Calculated properties

[DFT (r2SCAN)] Nb5Si3 [P63/mcm], Pt substituting for Si, 8.33% Pt: density of states N(E) averaged over approximately EF ± 0.4 eV = 0.641 states/eV per atom